Compound  Symmetry  Method  Remark  Result  measured
Mn$_{2}$ScO$_{6}$  P$\bar{3}$1m  r²SCAN+U  -  bulk modulus divided by modulus of rigidity 3.15  -
Cu2Sb  P4/nmm  PBEsol  -  formation enthalpy 0.00 eV atom⁻¹  formation enthalpy -12.6 kJ/mol (γ)
LaAg$_{3}$Au  P2$_{1}$/m  r2SCAN  -  Au quadrupolar coupling constant C$_{Q}$ (absolute value) 234 MHz; highest NQR transition frequency for Au 117 MHz  -
R-3 CrGeTe3(0001) on Fm-3m Cs2PtCl6(111)  -  r²SCAN+rVV10 with HSE06 band edges  this method missed its lab check  conduction band lineup (CrGeTe$_{3}$ measured from Cs$_{2}$PtCl$_{6}$) -0.28 eV  -